crystal & system & method & remark & IR band intensity per simulation cell (electric field along the surface normal) [km/mol] \\
\hline
SiO$_{2}$(101) (α-cristobalite, 4.9 single silanols/nm²) & band of the O-H stretch of weakly hydrogen-bonded OH bonded to Si (the higher in wavenumber of 2 such; one mode per cell) at the reacting site after the step O-H* + BCl3 → O-BCl2* + HCl, 1.6 nm² per periodic cell & DFT (PBEsol) & not checked against measurements; the product may have lower forms & 0.6 \\